Simulation summary

Compound & Symmetry & Functional & Result \\
\hline
Hg3PuTe2F6 & C2/m, No. 12 & r2SCAN+rVV10 & electron density of states mass 15 m_e; effective density of conduction states at 300 K 1.4e+21 per cm³; distance to the next conduction band of its spin 0.16 eV; distance to the conduction bottom of the other spin 0.72 eV; hole mass 0.89 m_e; hole density of states mass 2.0 m_e \\
DyErAg2O4 & P-3m1 & r²SCAN & electron density of states mass 0.63 m_e; effective density of conduction states at 300 K 1.3e+19 per cm³; distance to the next conduction band 1.11 eV; hole mass 2.4 m_e; hole density of states mass 12 m_e; effective density of valence states at 300 K 9.9e+20 per cm³ \\